First-principles data

formula; space group; functional; energy above hull (E_hull) [meV per atom]; E_coh per atom [eV per atom]; crystallographic density Dx [g/cc]; total magnetic moment [μB per formula unit]; SOC-corrected formation energy [eV per atom]
Sr₃RhCmO₆; R3̄c, no. 167; r2SCAN; 0.0; 5.60; 7.36; 0.00; -2.717